Crystal  System  Theory  Shortest B-Cu distance [Å]  Bader charge of the B solute [e]  Expansion normal to the boundary, relative to the clean one [Å]
B at the Σ5 (310)[001] symmetric tilt grain boundary in fcc Cu  interstitial, 2.47 solute atoms per nm²  r²SCAN  2.10  -0.36  0.09